| Crystal | Symmetry | Method | net spin moment [Bohr magnetons per atom] |
|---|---|---|---|
| Sn$_{2}$O$_{3}$ | R$\bar{3}$ | HSE06+D3 | 0.00 |
| Li$_{2}$YScSe$_{2}$S$_{2}$ | R$\bar{3}$m | r²SCAN | 0.00 |